According to DFT (PBEsol), the (11-20) surface of GaAlO3 (space group R-3) (7.3 Å film) has an electron affinity (EA) of 4.7 eV.